{"compound": "Cs2GaBr5", "space_group": "I4mm", "method": "r2SCAN+rVV10", "energy above hull [meV/atom]": 52, "cohesive energy [eV/atom]": 3.02, "density [g/cm³]": 4.02}